DFT results

crystal, space group, case, method, result
Cu(O2)F3, P2/m, "(001) face, F termination above CuF and, on the other side, O termination above O", r²SCAN+rVV10, mean surface energy 0.15 J/m²; cleavage energy 19.1 meV/Å²; mean tensile surface stress averaged over directions 0.1 N/m
Gd5Au2Sb, I4/mcm, "(110) surface, ending in half a plane of Gd over Gd2Sb2 and, on the other side, ending in half a plane of Gd over Au", DFT (r2SCAN), mean surface energy 1.06 J/m²; mean tensile surface stress averaged over directions 1.1 N/m
V4ZnGeC2, P-6m2, "(10-11) surface, ending in V over C and, on the other side, ending in Ge over V and C", DFT (r2SCAN), mean surface energy 2.18 J/m²; mean tensile surface stress averaged over directions 1.4 N/m
Sr7Nb6O21, R-3, "(01-12) face, half a plane of O termination above SrO", DFT (r2SCAN), mean surface energy 1.27 J/m²; mean tensile surface stress averaged over directions 0.3 N/m
Y3MgZn4, R-3m, "(0001) face, half a plane of Zn termination above Y", DFT (r2SCAN), mean surface energy 1.19 J/m²; mean tensile surface stress averaged over directions 1.7 N/m
NdPt5, P6/mmm, "(0001) surface, ending in NdPt2 over 3 Pt and, on the other side, ending in 3 Pt over NdPt2", DFT (r2SCAN), mean surface energy 1.88 J/m²; mean tensile surface stress averaged over directions 2.2 N/m
Ti4GaC2, Cmcm, "(021) face, Ga termination above Ti and, on the other side, Ga termination above Ti and Ti", DFT (r2SCAN), mean surface energy 2.65 J/m²; mean tensile surface stress averaged over directions 1.8 N/m
ErAl2, Fd-3m, "(111) surface, ending in half a plane of Er over Al and, on the other side, ending in half a plane of Er over 3 Al", DFT (r2SCAN), mean surface energy 1.53 J/m²; mean tensile surface stress averaged over directions 1.7 N/m
HfFeGa5, P4/mmm, "(001) face, 2 Ga termination above Fe and, on the other side, HfGa termination above 2 Ga", DFT (r2SCAN), mean surface energy 1.26 J/m²; mean tensile surface stress averaged over directions 1.8 N/m
Ta4Zn3, P6/mmm, "(10-11) surface, ending in 2 Zn over Ta and, on the other side, ending in Ta over Ta and Zn", DFT (r2SCAN), mean surface energy 2.63 J/m²; mean tensile surface stress averaged over directions 2.9 N/m
La3Ni2B2N3, I4/mmm, "(001) face, LaN termination above LaN and B and, on the other side, LaN termination above B", DFT (r2SCAN), mean surface energy 0.94 J/m²; mean tensile surface stress averaged over directions 3.2 N/m
V6MnGa, Pm-3, "(100) face, V2Ga termination above V and, on the other side, V termination above V2Mn", DFT (r2SCAN), mean surface energy 2.51 J/m²; mean tensile surface stress averaged over directions 1.2 N/m